{"formula": "aluminum arsenide", "lab value": "bulk modulus = 77.2 GPa", "xc": "AM05", "K0 [GPa]": 71}
{"formula": "KAl3(SO4)2(OH)6", "sg": "R-3m, rhombohedral", "xc": "vdW-DF-cx, Reuss's bound, as under hydrostatic pressure", "K0 [GPa]": 55}